{"compound": "Al3 Mo2 Sr3", "space_group": "Amm2", "method": "r2SCAN", "maximum local magnetic moment [μB]": 0.03, "magnetization [T]": 0.00, "modulus of the electron spin polarization P(EF) [%]": 0.00}